Computed values

r²SCAN+rVV10 predicts that Se substituting for Cl in K2O6BrCl (R3m) (1 in 4) has a M_tot per cell of 1 μB and a highest spin moment of any atom of 0.168 μB.